According to HSE06 ΔSCF on r2SCAN+rVV10 geometries, a surface O atom (bonded to Zn, and to Zn of the adsorbate; accepting an H bond from O; 0.7 Å above the adsorbate-free surface's top heavy atom) beside the adsorbed product of the step O-ZnEt* + H2O2 → O-Zn(OEt)* + H2O (earlier: ZnEt2 binds at O-H and loses Et as C2H6) on hydroxylated w-ZnO(0001) with a bridging OH coverage of 5.6 nm⁻² (coverage 0.92 per nm²) (remark: its lab check passed, but had no case like this; the slab has an unscreened polarization field; the slab's own field lowers the top's lines by roughly 0.2 eV against the substrate's; the product may have lower forms) has a binding energy Eb of the oxygen 1s level with respect to the vacuum level of the surface without adsorbates (calibrated to one measured line) of 531.42 eV and a XPS chemical shift of O 1s from the substrate component of -1.69 eV. According to r²SCAN, Mn at the coincidence interface of Ir(111) with Al-terminated α-Al2O3(0001) (substituting on the most open Ir site, one solute atom per 0.77 nm², matched at 3:1 surface cells, rotated by 30°, Al2O3 strained by -1.1% and -1.1%) (remark: not checked against measurements; an idealized interface, with no sites tried inside the Al2O3; the cell's two interfaces act on each other across the thin layer) has an energy of the segregated solute minus that of the solute on a substitutional site in bulk Ir of -0.15 eV. According to RPBE at r2SCAN's lattice, a vacancy–H defect pair (V_Cd–H_i) in CdTe (charge +1, Cs symmetry, local vibrational mode: the 2nd highest of 3 found about its light atoms, a bend or wag of H across its bond to Te) has a harmonic vibrational frequency (64-site supercell, single k-point) of 376 cm^-1. At the r2SCAN with semicore states level, a Zn atom (bonded to 4 O at 1.92 to 1.99 Å) in a-In–Ga–Zn–O with cation ratio In:Ga:Zn = 2:1:3 (defect-free, quenched sample 6) (remark: such values missed their lab check; a learned potential made the glass) shows a QCC C_Q for Zn-67 of 12.1 MHz. According to r2SCAN+rVV10, a capacitor at V = 0 (film: wurtzite Al0.67Sc0.33N (0001), both electrodes: TiN (111) with Ti termination) (8 cation planes thick, ordered alloy with zigzag chains of the rarer cation, rock-salt TiN strained to fit the film, single domain, with Ga in place of all the outermost cations at its top interface, polarized toward the top interface) (remark: not checked against measurements) has a mean out-of-plane polar cation–anion displacement δz in the bulk crystal of 0.50 Å. According to r2SCAN ΔSCF on r2SCAN+rVV10 geometries, a C atom (in C8H21N2Si; bonded to H, N and C, and to 2 W of the surface) of reacted SiH2(NEt2)2 (split into C8H21N2Si (on W) and H (on W)) on bare W(110) (coverage 0.67 per nm²) (remark: its lab check passed, but had no case like this; other products may be lower) has a C 1s binding energy (referenced to the Fermi level, calibrated to one measured line) of 285.49 eV. According to HISS, an N vacancy with 2 H atoms added near the interface between Si3N4 and the polar faces of GaN (1.5 Å into the amorphous Si3N4 from interface 1, the Ga face, (0001), of GaN against Si3N4) (remark: one site in one model; a metastable level in HSE06; the glass itself may hold the carrier; the passivant doesn't stay bonded at the defect; the defect moves or rebonds away from this site; the same calculation in HSE06 missed its lab check) has a +2/+1 trap level above the GaN valence band edge of 0.63 eV. At the RPBE at r2SCAN's lattice level, a Ga–C defect pair (Ga_Si–C_i) in 4H-SiC (4H polytype, charge 0, Cs symmetry) shows a carbon–carbon bond distance in the defect centre of 1.297 Å. According to rev-vdW-DF2, the band of the O-H stretch of OH bonded to Si (one mode per cell) at the reacting site after the step O-H* + SiMe3(NMe2) → O-SiMe3* + HNMe2 on α-cristobalite SiO2(101) surface with 4.9 single silanol groups per nm² (1.6 nm² cell) (remark: the product may have lower forms) has an average interatomic distance in the bonds that stretch of 0.972 Å. At the HSE06 on r2SCAN geometries level, an O atom (bonded to 3 In and 1 Zn; 3.76 Å from the defect) at interstitial H (charge -1; as H on metal; nearest metals Zn at 1.7 Å, In at 1.9 Å, Zn at 2.2 Å, In at 2.5 Å and Zn at 2.9 Å) in amorphous In-Zn oxide (In:Zn = 1:3) (remark: such values missed their lab check; a learned potential made the glass; usually not the lowest form at this charge) shows a NQCC C_Q for ¹⁷O of 2.24 MHz. According to r²SCAN, an As–Cu defect pair (As_Ga–Cu_Ga) in GaAs (charge 0, atom: As with 1 Cu at 2.36 Å and 3 Ga at 2.41 to 2.42 Å, 2.4 Å from the defect) has an As Bader charge q (ground state) of -0.59 e and a defect-induced change in the Bader charge on arsenic of 0.08 e. According to LAK ΔSCF on r2SCAN geometries, an In atom (neighbours O at 2.07, 2.15, 2.18 and 2.19 Å; H at 1.82 Å; nearest metal Zn at 2.88 Å; 1.82 Å from the defect) at an O vacancy holding one H (charge -1; as H on metal; the missing O was bonded to 3 In; nearest metals In at 1.4 Å, In at 2.2 Å, In at 2.6 Å, In at 3.6 Å and Ga at 3.8 Å) in a-In–Ga–Zn–O with cation ratio In:Ga:Zn = 4:1:1 (remark: not checked against measurements; a learned potential made the glass; metals trap two of the electrons, and in HSE06 such forms are almost never as stable as charge +1; includes a lasting rearrangement of the glass; without the cell's charged background, about 0.2 eV higher per unit of positive charge) has an In 3d chemical shift in binding energy, referenced to the average of all In sites in the defect-free film of -0.20 eV. According to rev-vdW-DF2, NH2 adlayer on the Al/Ru-terminated RuAl(110) surface (1.01 nm² cell) has a φ (coverage 13.8 nm⁻²) of 2.83 eV and a mean Bader partial charge summed over each adsorbate, at 13.8 adsorbates per square nanometer of -0.53 e. At the HSE level, an O vacancy with added 2 F near the interface of SiO2 on relaxed Si0.5Ge0.5(001) (0.0 Å into the amorphous SiO2 from interface 1) (remark: one site in one model; not checked against measurements) shows a passivation energy gain relative to 2 free F atoms (positive = bound), for charge 0 both with and without the added atoms of 9.60 eV, a binding energy w.r.t. 2 gas-phase F atoms (positive when bound), Fermi level at the valence band edge of Si0.5Ge0.5 of 9.60 eV, an energy gained on binding 2 isolated fluorine atoms, Fermi level at mid-gap of Si0.5Ge0.5 of 9.60 eV and a binding energy vs. 2 free F atoms (bound if > 0), Fermi energy at the conduction-band minimum of Si0.5Ge0.5 of 9.60 eV. At the rev-vdW-DF2 level, Al(CH3CH(CH2)CH3)2(a) + ZrCl4(a) → Al(CH3CH(CH2)CH3)2Cl(a) + ZrCl3(a) on Al-terminated D023-ZrAl3 (110) (remark: this method missed its lab check; further bonds break past the saddle) shows an activation barrier with respect to the separately adsorbed reactants of 1.05 eV. According to rev-vdW-DF2, surface-bound AlHF2 on aluminum-terminated Ni2Al3(10-11) has a ΔZPVE on adsorption of 0.02 eV, a ΔΦ upon adsorption (1 adsorbate per 1.21 nm²) of 0.39 eV and a maximum harmonic vibrational wavenumber of the adsorbate of 1873 cm^-1. According to ωB97M-V/SMD//B3LYP-D4, the aqueous cleavage of the Si-O bond of SiF3-OSiH3 (a cluster model of SiO2) by OH⁻ (2 further explicit waters, etchant at 1 mol/L, associative path) (remark: this method missed its lab check) has a ΔGRC relative to isolated reactants (T = 25 °C) of 30.0 kJ mol⁻¹, a Gibbs energy change from the separated reactants to the first intermediate (adduct) at 25 °C of -89.8 kJ mol⁻¹, a ΔG‡(TS2) with respect to the separated reactants for Si–O bond formation at 25 °C of -60.4 kJ mol⁻¹, a second-intermediate free energy referenced to the free reactants (adduct, 25 °C) of -60.6 kJ mol⁻¹, a relative Gibbs energy of transition state 3 (Si-O cleavage and 2 H transfers, separated reactants = 0, 25 °C) of -17.7 kJ mol⁻¹ and a free energy of the product complex with respect to the isolated reactants at 25 °C of -87.6 kJ mol⁻¹. At the rev-vdW-DF2 level, an ordered monolayer of the amine C10H6F17N (R-NH2 → RNH2*, R = 1H,1H,2H,2H-perfluorodecyl) on unfunctionalized TiN(100) (3.74 molecules per nm², 2 per cell) (remark: this kind of calculation missed its lab check; such changes were mostly too negative) shows a work function change upon coating of -0.22 eV. According to rev-vdW-DF2, solid Nb(C11H19N2)3Cl2 (C11H19N2 has SMILES CC(C)(C)c1cc(C(C)(C)C)[n-]n1) (molecular crystal, space group P21/c, 4 formula units per primitive cell) (remark: this method missed its lab check on differences between like compounds; this functional's sublimation energies depend on the pseudopotentials) has a magnitude of the static lattice energy (vibrations neglected) of 175.0 kJ mol⁻¹, a sublimation enthalpy at 298 K, estimated as the static lattice energy magnitude minus 2RT of 170.1 kJ mol⁻¹, a crystal dissociation energy into unrelaxed monomers of 186.3 kJ mol⁻¹ and a molecular relaxation energy (gas-phase minimum minus isolated molecule at its crystal geometry) of -11.3 kJ mol⁻¹. At the r²SCAN level, F diffusion along the (10-11)[1-210] symmetric tilt grain boundary in hcp Ru (remark: this method missed its lab check) shows a segregation energy relative to the most stable site in bulk Ru (negative = favourable) of -0.73 eV. According to B3LYP-D4/C-PCM, the transition state for anionic OH⁻ cleavage of the Sc-N bond in the ScN model cluster Sc(OH)F(H2O)-NHSc(OH)2(H2O), in aqueous solution (3 further explicit waters, etchant at 1 mol/L, hydrolysis; at this point: Sc-N breaks and H transfer) has a length of the Sc–N bond to the leaving group of 2.759 Å and an imaginary frequency magnitude of 132 cm^-1. According to DD-r2SCAN + one-dimensional multiphonon theory with HSE06 coupling, an O self-interstitial in beta-Ga2O3 [No. 12] (net spin 1 μB at charge +1 and 0 μB at charge 0) (remark: other routes probably dominate; depends on where the coupling is taken; such values missed their lab check badly, and real capture can be far faster) has a direct NMP electron capture cross section, 300 K, charge state +1 of 3.8e-18 cm². At the r2SCAN+rVV10 level, HNMe2 adsorbed on zinc-blende ZnS(110), with one H2S for each top Zn, a third of them split into SH and H (coverage 0.82 per nm², intact) (remark: not checked against measurements; the surface is metastable, as it has a lower form; at best metastable, as a reacted form is lower in r2SCAN+rVV10) shows an adsorption energy, defined as E(adsorbate/surface) − E(surface) − E(free adsorbate) of -0.45 eV. At the HSE level, a V_O–F complex near the interface of Al2O3 with Ga-terminated GaAs(001) (0.1 Å into the amorphous Al2O3 from interface 1, the upper cation-terminated (001) face of GaAs against Al2O3) (remark: one site in one model; includes a wider rearrangement of the stack; a lower structure may be missing; not checked against measurements) shows a fluorine binding energy referenced to the free atom (Fermi energy at the GaAs valence-band maximum, positive if favourable) of 3.68 eV, a binding energy with respect to free atomic fluorine for a mid-gap Fermi level in GaAs (positive means favourable) of 4.31 eV and an energy released on binding a free F atom with the Fermi level at the bottom of the GaAs conduction band of 5.11 eV. According to RPBE, a B–Li defect pair (B_Ge–Li_i) in Ge (at the measured lattice, charge 0, C3v symmetry) (remark: may depend on the cell's size and k-points) has a Li–B bond length at the defect of 2.298 Å and a mean B–Ge distance (defect B to 4 Ge neighbours) of 2.174 Å. At the HSE level, Ge-site Cu in rutile GeO2 (net spin 4 μB at charge +1 and 3 μB at charge 0) shows a mass-weighted structural difference ΔQ = (Σ mi ΔR_i²)^½ between charge states +1 and 0 of 2.15 amu^½ Å and a max. atomic displacement, +1/0 of 0.18 Å. According to PBEsol ΔSCF on r2SCAN+rVV10 geometries, a surface O atom (bonded to 2 H and Hf; donating an H bond to Cl; 0.2 Å above the adsorbate-free surface's top heavy atom; one of 2 alike) beside reacted SiCl4 (split into Cl3Si (on Hf and O) and Cl (with no bond to the surface)) on HfO2(-111) (monoclinic, hydroxylated, 2.3 terminal OH + 2.3 bridging OH + 2.3 H2O per nm²) (coverage 0.76 per nm²) (remark: its lab check passed, but had no case like this; other products may be lower) has a binding energy Eb of the oxygen 1s level with respect to the vacuum level of the surface without adsorbates (calibrated to one measured line) of 537.82 eV and a XPS chemical shift of O 1s from the substrate component of 2.94 eV. According to r²SCAN, an O atom (bonded to 3 Ga; 3.65 Å from the defect) at an O vacancy (charge +2; the missing O was bonded to 2 Ga and 1 Zn; nearest metals Ga at 2.0 Å, Ga at 2.4 Å, Zn at 2.7 Å, Ga at 3.5 Å and Ga at 3.7 Å) in amorphous Ga-Zn-O with Ga:Zn = 1:1 (remark: not checked against measurements; a learned potential made the glass; without the cell's charged background, about 0.2 eV higher per unit of positive charge; with the core hole its sign may differ) has an initial-state O 1s core-level binding energy shift relative to the O average in the defect-free film of 0.16 eV and a change in the atom's initial-state O 1s binding energy on introducing the defect of 0.10 eV. According to r2SCAN+rVV10 with HSE06 band edges, an interstitial B atom in galena (PbS) [No. 225] (in the growth that favours it most, with chemical potentials relative to the elements of -0.15 eV for B) (remark: a lower state may be missing; not checked against measurements) has a formation energy (charge +3, Fermi level at VBM) of 0.87 eV, a formation energy (charge +2, Fermi level at VBM) of 1.63 eV, a formation energy (charge +1, Fermi level at VBM) of 2.24 eV and a midgap formation energy of 2.07 eV. According to r2SCAN ΔSCF on r2SCAN+rVV10 geometries, an F atom (in F5Mo; bonded to Mo; F-Mo 1.85 Å) of reacted MoF6 (split into F5Mo (on O and Sn) and F (on Sn)) on bare rutile SnO2(110) (coverage 0.78 per nm²) (remark: not checked against measurements; other products may be lower; less sure, as electrons probably drifted into a level that the hole pulls down) has a F 1s core-electron binding energy shift (ΔCEBE) relative to F bound to Mo in an isolated MoF6 molecule of -1.94 eV and an electronic relaxation part of the fluorine 1s XPS shift, referenced to F attached to Mo in MoF6 vapour of -1.64 eV. At the HSE level, an O vacancy plus N close to the interface between orthorhombic-phase Hf0.5Zr0.5O2(100) and amorphous SiO2 (0.3 Å into the orthorhombic Hf0.5Zr0.5O2 from interface 1) (remark: one site in one model; shallow levels aren't counted; the passivant doesn't stay bonded at the defect; includes a wider rearrangement of the stack; a more oxidized form may be more stable; its depth differs with its charge) shows a thermodynamically stable charge state at EF = E_VBM of orthorhombic Hf0.5Zr0.5O2 of 5 e. At the r2SCAN+rVV10 level, the reaction 1/2 O2(g) → O(surface) on (010) face of orthorhombic NiSi (Pnma, b shortest), initially bare, with oxygen adsorbed at an areal density of 14.2 atoms nm⁻² (1.13 nm² cell) (remark: not checked against measurements; a rebuilt layer, which a real surface needn't reach; the starting surface has a lower form) shows an average ΔE of reaction over the coverage range from zero to the present coverage of -4.12 eV and a mean reaction energy between 10.6 nm⁻² and this coverage of -4.22 eV.